Computed values

At the LAK on r2SCAN geometries level, a Zn atom (bonded to 4 O; 3.42 Å from the defect) at an O vacancy (charge +2; the missing O was bonded to 2 In and 1 Ga; nearest metals In at 2.2 Å, In at 2.5 Å, Ga at 3.0 Å, Ga at 3.1 Å and In at 3.3 Å) in amorphous In-Ga-Zn-O (In:Ga:Zn = 3:1:2) (remark: such values missed their lab check; a learned potential made the glass; includes a lasting rearrangement of the glass) shows a quadrupole coupling C_Q of ⁶⁷Zn of 27.0 MHz. At the r2SCAN + SOC level, Pd2B (palladium boride) (Pnnm) (r2SCAN-relaxed structure, c < a < b) shows a ballistic conductance per area (across the (001) plane) of 0.428 ×10¹⁵ S/m², a ballistic conductance per area (across the (100) plane) of 0.576 ×10¹⁵ S/m², a ballistic conductance per area (across the (010) plane) of 0.849 ×10¹⁵ S/m², a ballistic conductance per area (across the (110) plane) of 0.690 ×10¹⁵ S/m², a ballistic conductance per area (across the (101) plane) of 0.516 ×10¹⁵ S/m² and a ballistic conductance per area (across the (011) plane) of 0.543 ×10¹⁵ S/m².